Calculated properties

Task: estimate the HSE06@PBE result for a sheet of Sb4Se3Te3 (+0.75% uniaxial strain along a shortest lattice vector).
Answer: calculated band-gap energy 0.9 eV

Task: estimate the PBEsol result for Ca$_3$PCl$_3$ (Pm-3m, No. 221) (on the lattice of Ca3AsCl3).
Answer: electron effective mass 0.44 m_e

Q: What does PBEsol give for In6N5P (P3m1) (-0.8% biaxial strain in the (0001) plane)?
A: The density of states within about 0.4 eV of the Fermi energy is 0.072 states/eV per atom, the total energy per atom referenced to zero strain is 1.607 meV/atom and the direction-averaged in-plane stress σ$_{ip}$ (positive for tension) is -1.734 GPa.

Q: What does rev-vdW-DF2 give for ZrI$_4$ (P-43m, No. 215) (-1% biaxial strain in the (001) plane)?
A: The volume is 46 Å³ per atom.